Calculated properties

| crystal | case | functional | remark | passivation reaction energy (negative if exothermic) exchanging atoms with Cl2 molecules (Fermi level at mid-gap of β-Ga2O3) [eV] | passivation reaction energy (negative if exothermic) from HCl, releasing 1/2 H2 (Fermi level at mid-gap of β-Ga2O3) [eV] |
|---|---|---|---|---|---|
| near-interface V_O–Cl defect in the a-SiO₂/β-Ga₂O₃(2̄01) stack | 1.0 Å into the β-Ga2O3 from interface 1 | r2SCAN meta-GGA | one site in one model; not checked against measurements | -1.52 | -0.55 |